First-principles data

Crystal	Space group	Method	CBM shift per unit temperature at 300 K excluding lattice expansion [meV/K]	Zero-point renormalization of the conduction band minimum at fixed lattice parameters [meV]	Electron–phonon renormalisation of the conduction band minimum at 300 K with fixed lattice parameters [meV]
CuLa3SiSe7	P63, hexagonal	r2SCAN	-0.16	-41	-75